Computed values

| compound | system | method | remark | ΔΔE_TS (covered − clean, each vs. gas phase) [eV] |
|---|---|---|---|---|
| splitting of surface-bound CH3CH2OH into surface-bound CH3CHOH and H on the rhodium (111) surface already carrying 1.9 cyclopentadienyl ligands per square nanometer | slab cell with a surface area of 1.57 nm² | RPBE//rev-vdW-DF2 | it binds differently on the clean surface; the clean surface's cell may differ in width | 0.22 |